Simulation summary

SrMnSn2Br8 (P2/m) by r²SCAN+U+rVV10 -> E above hull 65 meV atom⁻¹, density 4.29 g/cc, formation energy per atom including spin-orbit coupling -1.264 eV atom⁻¹